Computed values

Q: What does r²SCAN give for CdRh$_{2}$Y$_{2}$ [P4/mbm, #127]?
A: The theoretical density is 7.88 g/cm^3, the energy above the convex hull of competing phases is 27 meV per atom, the crystal binding energy relative to isolated atoms is 4.75 eV/atom and the DOS(E$_{F}$) is 0.61 per eV per atom.

Task: estimate the r2SCAN, of the electrons alone, at long wavelengths result for TlCuThTe3 [Cmcm].
Answer: refractive index anisotropy (Δn) 0.299 and refraction index 3.105

Task: estimate the r²SCAN result for In$_{3}$LuY$_{4}$ [Cmcm, #63].
Answer: volume per atom 29.0 Å³/atom

Q: What does r2SCAN+rVV10 give for LiCaAlN2 [P21/c]?
A: The E$_{form}$ is -1.27 eV/atom.

Q: What does r2SCAN+rVV10 give for H$_{6}$Na$_{2}$NiTi [P4mm, #99]?
A: The minimum plasma energy over polarizations is 0.21 eV, the integrated solar absorptance A$_{sol}$ of an optically flat surface is 64 %, the Q$_{LSP}$ (−ε′/ε″) at 1064 nm is 0.00, the reflectance R at λ = 1064 nm is 34 %, the light transmittance τ$_{v}$ of a layer of thickness 10 nm under daylight illumination is 51 % and the polarised reflectance contrast ΔR at 1064 nm is 4 points.

Task: estimate the r²SCAN result for Hg$_{2}$MgO$_{6}$Te [R$\bar{3}$, #148].
Answer: net spin moment 0.00 Bohr magnetons per atom

Task: estimate the r²SCAN result for As$_{4}$CaY$_{5}$ [P$\bar{3}$m1, #164].
Answer: volume per atom 28.3 Å³/atom

Q: What does Boltzmann equation in r2SCAN+rVV10 give for BaRbSb [P6$_{3}$/mmc, #194] (temperature: 300)?
A: The isotropically averaged lattice contribution to the thermal conductivity at 300 K (vdW-corrected r2SCAN) is 1.21 W/(m K).